Np3O8F2 in P-1; r²SCAN+rVV10; effective density of valence states at 300 K 5.9e+21 per cm³; distance to the next valence band of its spin 0.05 eV; distance to the valence top of the other spin 0.01 eV